| formula | symmetry | theory | computed band gap [eV] |
|---|---|---|---|
| SnGe₇SeTe₇ | Cm, no. 8 | hybrid DFT (HSE06) | 0.46 |